DFT results

Task: estimate the optB88-vdW//rev-vdW-DF2 result for atomic Cl adsorbed on Si-terminated CoSi2(111) precovered with 8.1 Cl per nm² (surface cell area 1.12 nm²) (remark: the same calculation in rev-vdW-DF2 missed its lab check on clean surfaces; the surface itself rearranges).
Answer: adsorption energy (negative values indicate binding) -1.68 eV and weakening of adsorption relative to the clean surface (positive if weaker) 1.48 eV

Q: What does RPBE//r2SCAN+rVV10 give for the etch step (*O)SiF3 + H2S(g) → *OH + SiF3(SH)(g) (H2S breaking the last Si-O back bond; once the site has reacted with 2 HF) on α-cristobalite SiO2(101) slab terminated by 4.9 single Si–OH groups per nm² of surface (1.63 nm² surface cell) (remark: not checked against measurements)?
A: The reactant adsorption energy (negative if bound) is -0.17 eV, the E(separated products) − E(separated reactants) is 0.33 eV, the ΔEr for the most favorable site identified (isolated reactants → isolated products) is 0.28 eV, the reaction energy before product desorption (relative to isolated reactants) is 0.45 eV and the E_des of the gaseous product is -0.11 eV.

Q: What does r2SCAN+rVV10//rev-vdW-DF2 give for CCHC adsorbed on Ru(0001) precovered with 3.9 CO per nm² (1.02 nm² cell) (remark: the same calculation in rev-vdW-DF2 missed its lab check on clean surfaces)?
A: The ΔEf [CH4(g)/H2(g) reference] is 3.69 eV and the weakening of adsorption relative to the clean surface (positive if weaker) is 0.09 eV.

Q: What does LAK on r2SCAN geometries give for a Zn atom (bonded to 4 O; 2.38 Å from the defect) at interstitial H (charge -1; as a hydroxyl; nearest metals Zn at 2.4 Å, In at 2.6 Å, In at 2.6 Å, In at 2.9 Å and Zn at 3.2 Å) in low-density a-InGaZnO4 model with ρ = 4.75 g·cm⁻³ (remark: such values missed their lab check; a learned potential made the glass; it may ionize in a larger cell; metals trap two of the electrons, and in HSE06 such forms are almost never as stable as charge +1)?
A: The ⁶⁷Zn quadrupole coupling constant (C_Q) is 19.0 MHz.

Q: What does RPBE//r2SCAN+rVV10 give for the reaction Ga(THF)* + 3 F* → Ga vacancy + GaF3(THF)(g) at a top Ga atom (originally bonded to 3 F and 2 O) on F-terminated β-Ga2O3(010) (11.6 F/nm²) (1.37 nm² surface cell) (remark: not checked against measurements; the surface is metastable, as it has a lower form)?
A: The energy to desorb the etch product is 1.98 eV.

Task: estimate the transition-state theory with Eckart tunneling on PW6B95-D3(BJ)//ωB97X-D3(BJ) result for the gas-phase silylation MoH2Cp2 + Si2H6 → MoH(SiH3)Cp2 + SiH4 (remark: not checked against measurements; a lower saddle may exist).
Answer: log₁₀ of the second-order rate constant (cm³ molecule⁻¹ s⁻¹) in the infinite-pressure limit at 100 °C -37.3, log₁₀ of the second-order rate constant (cm³ molecule⁻¹ s⁻¹) in the infinite-pressure limit at 200 °C -32.4, log₁₀ of the second-order rate constant (cm³ molecule⁻¹ s⁻¹) in the infinite-pressure limit at 300 °C -29.2 and log₁₀ of the second-order rate constant (cm³ molecule⁻¹ s⁻¹) in the infinite-pressure limit at 400 °C -27.0

Q: What does r2SCAN+rVV10 give for wurtzite AlN with Lu on 8.33% of the cation sites ((0001) film at +2% biaxial strain, one quasi-random Al44Lu4N48 cell, single domain) (remark: this method missed its lab check)?
A: The clamped-film piezoelectric coefficient d33,f along the film normal is 7.67 pm/V.

Task: estimate the a collision-limit estimate on CCSD(T)//PBE0-D3(BJ) with Lindemann falloff result for the gas-phase reaction CH3C(O)CHCO → CH3C(CH)O + CO (remark: not checked against measurements; a ground state's spin is unsure; the products need a change of spin).
Answer: lg(k_upper / s⁻¹) at 300 °C, 100 Pa of N2 -9.5

Task: estimate the HSE06 on r2SCAN geometries result for an O atom (bonded to 1 In and 2 Ga; 2.86 Å from the defect) at an O vacancy holding one H (charge +1; as H on metal; the missing O was bonded to 1 In, 1 Ga and 2 Zn; nearest metals Zn at 2.0 Å, Zn at 2.0 Å, In at 2.5 Å, Ga at 2.9 Å and Ga at 3.2 Å) in amorphous 3:1:2 indium-gallium-zinc oxide (remark: such values missed their lab check; a learned potential made the glass).
Answer: C_Q (e²qQ/h) of ¹⁷O 5.17 MHz

Task: estimate the PBEsol ΔSCF on r2SCAN geometries result for interstitial ruthenium in α-Al2O3 [R-3c] (charge +2, atom: Al with 6 O at 1.81 to 2.07 Å and 1 Ru at 2.27 Å, 2.3 Å from the defect) (remark: such values missed their lab check, which had only other elements).
Answer: Al 2p core-level shift relative to the perfect crystal 0.79 eV

Task: estimate the r2SCAN+rVV10 result for the reaction Si2H6(g) + H* → SiH3* + SiH4(g) (exchange with a surface group; the molecule's Si atom gives one of its own H atoms to the leaving group, and takes the surface's) at a surface Si atom on H/Si(110) (1.25 nm² surface cell) (remark: not checked against measurements).
Answer: adsorption energy before reaction (negative if bound) -0.21 eV, energy of reaction between isolated reactants and isolated products -0.20 eV, energy of the adsorbed products relative to the separated reactants, before desorption -0.35 eV and ΔE_des of the gaseous product 0.15 eV

Task: estimate the PBEsol on r2SCAN+rVV10 geometries result for TiO2:Si (rutile, 1 Si_Ti in 8 f.u.) (0% biaxially strained (001) layer, C2/m symmetry, axes in the ideal rutile setting, a ≤ b) (remark: not checked against measurements).
Answer: average BEC of O along a -2.87 e, mean oxygen dynamical effective charge along the b axis -2.87 e and mean Z*cc(O) -3.49 e

Task: estimate the rev-vdW-DF2//r2SCAN+rVV10 result for the reaction Zr(OCH3)2* + F* + CH3OH(g) → Zr(OCH3)3* + HF(g) at a top Zr atom (originally bonded to already come out onto the surface, 6.4 Å from its site, and has 6 F) on fluorinated m-ZrO2(-111) with 18.0 F/nm² (rebuilt surface geometry, in-plane cell area 1.33 nm²) (remark: not checked against measurements; includes a rearrangement of the surface; the surface has many rebuilt forms, and lower ones may exist; the surface is metastable, as it has a lower form).
Answer: ΔE_uptake of the ligand 0.21 eV

Task: estimate the HSE result for an yttrium dopant on a silicon site in β-Si3N4 [P63/m] (remark: the host's gap may be too narrow; not checked against measurements).
Answer: (0/-1) defect level above the top of the valence band 0.76 eV and (0/-1) defect level below the bottom of the conduction band 5.01 eV

Q: What does LAK on r2SCAN geometries give for a Ga atom (bonded to 6 O; to 4 O without the defect; 3.80 Å from the defect) at interstitial H (charge -1; as H on metal; nearest metals In at 1.7 Å, Zn at 1.9 Å, Ga at 2.3 Å, Ga at 2.9 Å and In at 3.3 Å) in amorphous 1:3:2 indium-gallium-zinc oxide (remark: such values missed their lab check; a learned potential made the glass; usually not the lowest form at this charge)?
A: The NQCC C_Q for Ga-71 is 26.5 MHz.

Task: estimate the harmonic transition-state theory on RPBE//rev-vdW-DF2 result for the splitting of adsorbed Ta(NH2)I4 into adsorbed Ta(NH2)I3 and one iodine adatom on the nitrogen-terminated (10-11) plane of epsilon-phase TaN (remark: the barrier may be far too high, as the path may not begin at the reactant's lowest pose).
Answer: base-10 logarithm of the forward reaction rate constant in s⁻¹ at 200 °C 5.0, base-10 logarithm of the forward reaction rate constant in s⁻¹ at 300 °C 6.2, base-10 logarithm of the forward reaction rate constant in s⁻¹ at 400 °C 7.1 and log10 of the reverse rate constant in s⁻¹ at 300 °C, per site at unit coverages -4.0

Q: What does r2SCAN+rVV10 give for the reaction B-O + H2O → B-OH + H-O of one molecule with one B-O bond in B/P co-doped amorphous silica (3 B and 2 P per 14 Si, Si28B6P4O75 supercell) (single representative site, bond length 1.37 Å, bond angle 138° at the leaving O, nearest neighbors 3 O for the attacked B and 1 B and 1 Si for the leaving O) (remark: barely checked against measurements; the glass is a bond-switching model; probably about 0.2 eV too low, to judge by coupled cluster on molecules)?
A: The reaction barrier measured from the free molecule and the empty glass is 0.76 eV and the activation barrier ΔE‡ referenced to the molecule's most stable precursor state at the bond is 1.35 eV.

Task: estimate the transition-state theory on ωB97M-V//r2SCAN+rVV10 result for the reaction Si-H* + ZnEt2 → Si-ZnEt* + C2H6 (ligand exchange on a hydrogen-ended surface) on H-terminated Si0.5Ge0.5(100)-(2×1) with one H per dimer atom (1.22 nm² surface cell) (remark: not checked against measurements; one random arrangement of the alloy).
Answer: log₁₀ of the first-order rate constant for reaction from the adsorbed state, in s⁻¹, at 100 °C -9.3, log₁₀ of the first-order rate constant for reaction from the adsorbed state, in s⁻¹, at 200 °C -4.6, log₁₀ of the first-order rate constant for reaction from the adsorbed state, in s⁻¹, at 300 °C -1.5 and log₁₀ of the first-order rate constant for reaction from the adsorbed state, in s⁻¹, at 400 °C 0.6

Q: What does DD-PBE0 give for the O2 interstitial in amorphous In-Zn oxide with a cation ratio of In:Zn = 2:1 (at a site beside a void where it rests at charge 0 as a triplet O2 molecule, with O bonded to no metal, and O bonded to Zn at 2.27 Å, Zn at 2.45 Å, Fermi level at the conduction band minimum, against O2 gas) (remark: a learned potential made the glass; not checked against measurements, and a related check on crystals missed; without dispersion; one site in one model)?
A: The E_f (q = 0) is 1.21 eV, the E_f (q = -1) is 0.64 eV and the E_f (q = -2) is 0.10 eV.

Task: estimate the ωB97M-V//ωB97X-D3(BJ) result for the gas-phase dissociative ionization e⁻ + InEt2(hmds) → InEt(hmds)⁺ + C2H5 + 2 e⁻ (hmds: bis(trimethylsilyl)amido) (remark: not checked against measurements).
Answer: thermochemical onset at 0 K 8.12 eV

Task: estimate the r²SCAN result for B substituting for Si at the coincidence interface of tetragonal MoSi2(110) with Ta-terminated WC-type TaN(0001) (one solute atom per 0.71 nm², matched at 4:9 surface cells, rotated by 0.1°, TaN strained by 2.8% and 2.5%) (remark: not checked against measurements; an idealized interface, with no sites tried inside the TaN; the host has moments that may be an artifact; the conductor would break within itself first).
Answer: E_seg,FS (substitutional site in bulk MoSi2, solute on the MoSi2 fracture surface, negative if favourable) -0.37 eV

Task: estimate the HSE06-D3//r2SCAN+rVV10 result for MoF6 adsorbed on hydroxylated rutile SnO2(110), with 4.7 terminal OH and 4.7 bridging OH per nm² (coverage 0.78 per nm², intact) (remark: not checked against measurements; depends on the slab's thickness).
Answer: E_ads (negative for stable adsorption) -0.52 eV

Task: estimate the ωB97M-V//ωB97X-D3(BJ) result for gaseous Zr(SMe)4 (name: tetrakis(methanethiolato)zirconium).
Answer: energy change of the cation on relaxation from the neutral geometry -0.71 eV and anion relaxation energy (E_relaxed − E_neutral geometry) -0.50 eV

Task: estimate the rev-vdW-DF2 result for Mo(CH2CHCHCH2)2(CH2CHCCH2) adsorbed on the Mo (110) facet.
Answer: nearest-neighbor distance from adsorbate Mo to surface Mo 2.47 angstrom, shortest C–Mo bond length between adsorbate and surface 2.12 angstrom, shortest H–Mo bond length between adsorbate and surface 2.07 angstrom, r_max(C–H), adsorbate-internal bonds 1.16 angstrom, maximum C-C bond length within the adsorbate 1.52 angstrom and r_max(Mo–C), adsorbate-internal bonds 2.39 angstrom